Calculated properties

According to HSE, H on Sb's site in Al2SbAs in P-4m2 (an ordered alloy) (remark: a charge may not be stable; spin-orbit coupling matters here, and is left out) has a (+2/0) CTL above the VBM of 0.26 eV and a (+2/0) CTL below the CBM of 1.08 eV.

According to DD-r2SCAN, a substitutional Be impurity at the Ga site adjacent to a substitutional Zn impurity at the Ga site in beta-Ga2O3 in C2/m (lowest formation energy configuration for each q) (remark: not checked against measurements) has a (0/-1) CTL above the VBM of 1.74 eV, a ∂(ε(0/-1) − E_VBM)/∂P of -22 meV/GPa and a pressure coefficient of EC − ε(0/-1) of 67 meV/GPa.

At the DD-r2SCAN level, a vacancy of Ti in anatase TiO2 in I41/amd (net spin 0 μB at charge -2 and 1 μB at charge -3, in a metastable form at charge -2) (remark: one charge is never the lowest (negative U)) shows a (-2/-3) CTL above the VBM of 1.52 eV and a (-2/-3) CTL below the CBM of 2.45 eV.

At the r²SCAN level, a substitutional Y impurity at the Al site adjacent to interstitial N in wurtzite AlN (lowest formation energy configuration for each q) (remark: not checked against measurements) shows a (0/-1) CTL above the VBM of 2.07 eV, a ∂(ε(0/-1) − E_VBM)/∂P of 4 meV/GPa and a pressure coefficient of EC − ε(0/-1) of 38 meV/GPa.

According to HSE, a substitutional I impurity at the S site in rhombohedral MoS2 (at the 3a Wyckoff position with 3 Mo nearest neighbours, average distance 2.40 Å) (remark: a charge may not be stable; this method missed its lab check) has a (0/-1) CTL above the VBM of 1.23 eV and a (0/-1) CTL below the CBM of 0.07 eV.

At the DD-RSH-CAM level, a Cl interstitial defect in sphalerite (ZnS) (remark: a lower state may be missing; this method missed its lab check) shows a (+1/-1) CTL above the VBM of 2.16 eV and a (+1/-1) CTL below the CBM of 1.93 eV.

According to HSE, a substitutional Al atom adjacent to the vacancy in c-Si (lowest formation energy configuration for each q) (remark: the spin is unsure) has a (0/-1) CTL above the VBM of 0.40 eV, a ∂(ε(0/-1) − E_VBM)/∂P of -21 meV/GPa and a pressure coefficient of EC − ε(0/-1) of 3 meV/GPa.

At the G0W0@r2SCAN + r2SCAN relaxation energies level, Re on Ce's site in ceria (CeO2) in Fm-3m (remark: spin-orbit coupling matters here, and is left out; less sure for a partly filled d or f shell; r2SCAN misplaces the host's 4f levels; the host's gap may be too narrow; not converged with the cell's size; not checked against measurements) shows a (+3/+2) CTL above the VBM of 2.26 eV.

According to HSE, the O vacancy adjacent to a H interstitial defect in ordered Hf0.5Zr0.5O2 in Pc (O site, 1 Hf + 2 Zr neighbours at a mean 2.11 Å, net moment 0 μB at charge +1 and 1 μB at charge 0) (remark: one charge is never the lowest (negative U)) has a (+1/0) CTL above the VBM of 5.00 eV and a (+1/0) CTL below the CBM of 0.62 eV.

At the HSE level, a substitutional Ge impurity at the Si site adjacent to a H interstitial defect in 4H-SiC in P63mc (quasi-cubic (k) Si site, total magnetic moment 0 μB for q = +1 and 1 μB for q = 0, metastable configuration for q = +1) (remark: one charge is never the lowest (negative U)) shows a (+1/0) CTL above the VBM of 2.36 eV and a (+1/0) CTL below the CBM of 0.79 eV.

At the HSE level, Ba on Nb's site in ferroelectric LiNbO3 in R3c (remark: the host's gap is unsure) shows a (+3/+1) CTL above the VBM of 1.68 eV, a (+3/+1) CTL below the CBM of 3.45 eV, a (+1/-1) CTL above the VBM of 1.93 eV, a (+1/-1) CTL below the CBM of 3.20 eV, a (-1/-3) CTL above the VBM of 2.33 eV and a (-1/-3) CTL below the CBM of 2.80 eV.

At the DD-RSH-CAM level, Bi on Ta's site in ferroelectric LiTaO3 in R3c (remark: spin-orbit coupling matters here, and is left out) shows a (0/-2) CTL above the VBM of 3.86 eV and a (0/-2) CTL below the CBM of 2.68 eV.